First-principles data

a-SiBCN containing 8 at.% H (Si28B24N54C8H10 cell), reaction B-C + H2O → B-OH + H-C of one molecule with one B-C bond, single site selected for low ETS, d(B–C) = 1.59 Å, attacked B bonded to 2 N + 1 C, leaving C to 3 B + 1 Si at θ = 99°, 116°, 126° from this bond by r²SCAN+rVV10 (remark: not checked against measurements; the glass is a bond-switching model; this glass's gap and easiest reactions may be those of defects) -> energy of the pre-reaction complex relative to the gas-phase molecule and the bare glass -1.10 eV
amorphous SiO2, reaction Si-O + HCl → Si-Cl + H-O of one molecule with one Si-O bond, at one 1.63 Å bond picked for a low product, with the attacked Si bonded to 4 O, and the leaving O to 2 Si at an angle of 143° to the bond by PBE0-D3(BJ) on r²SCAN+rVV10 geometries (remark: not checked against measurements; a learned potential made the glass) -> energy of the pre-reaction complex relative to the gas-phase molecule and the bare glass -0.45 eV
Si36N22C28H54 model of a-SiCN:H at 39 at% H, reaction Si-H + NH3 → Si-NH2 + H2 of one molecule with one Si-H bond, H bound to 1 Si is displaced from Si with 1 H and 3 N ligands, at a single representative 1.47 Å bond by r²SCAN on r²SCAN+rVV10 geometries (remark: not checked against measurements; the glass is a bond-switching model) -> energy of the pre-reaction complex relative to the gas-phase molecule and the bare glass -0.26 eV
vitreous HfO2, reaction Hf-O + H2 → Hf-H + H-O of one molecule with one Hf-O bond, single 1.92 Å bond picked for low TS energy, attacked Hf 7-fold coordinated by O, leaving O 2-fold coordinated by Hf, bond angle at that O 113° by rev-vdW-DF2 on r²SCAN+rVV10 geometries (remark: not checked against measurements; a learned potential made the glass; the search is unsure in glasses with a metal) -> energy of the pre-reaction complex relative to the gas-phase molecule and the bare glass 0.03 eV
amorphous silicon nitride with 20 at.% incorporated H (SiN:H, simulated as Si44N62H26), reaction Si-H + HBr → Si-Br + H2 of one molecule with one Si-H bond, H bound to 1 Si is displaced from Si with 1 H and 3 N ligands, at a single representative 1.47 Å bond by r²SCAN+rVV10 (remark: not checked against measurements; the glass is a bond-switching model) -> energy of the pre-reaction complex relative to the gas-phase molecule and the bare glass 0.53 eV
vitreous Si2N2O, reaction Si-N + H2O → Si-OH + H-N of one molecule with one Si-N bond, one scissile bond of 1.79 Å selected for a low-lying transition state, with 4 N around the target Si and 3 Si around the leaving N, whose other bonds are at 93° and 156° to it by rev-vdW-DF2 on r²SCAN+rVV10 geometries (remark: not checked against measurements; a learned potential made the glass) -> energy of the pre-reaction complex relative to the gas-phase molecule and the bare glass -0.37 eV
organosilicate glass (SiCOH) with one methyl group to each Si (modelled as Si22C22O33H66), reaction Si-O + HBr → Si-Br + H-O of one molecule with one Si-O bond, at one 1.63 Å bond picked as typical, with the attacked Si bonded to 3 O and 1 C, and the leaving O to 2 Si at an angle of 148° to the bond by PBE0-D3(BJ) on r²SCAN+rVV10 geometries (remark: not checked against measurements; the glass is a bond-switching model) -> energy of the pre-reaction complex relative to the gas-phase molecule and the bare glass -0.25 eV
a-SiOCN containing 11 at.% H (Si40O40N18C10H14 cell), reaction Si-C + H2O → Si-OH + H-C of one molecule with one Si-C bond, single site chosen for a low-energy transition state: bond length 1.98 Å, Si under attack with 3 O and 1 C neighbors, departing C with 2 H and 2 Si neighbors and angles to the bond of 101°, 102° and 140° by PBE0-D3(BJ) on r²SCAN+rVV10 geometries (remark: not checked against measurements; the glass is a bond-switching model) -> energy of the pre-reaction complex relative to the gas-phase molecule and the bare glass 0.17 eV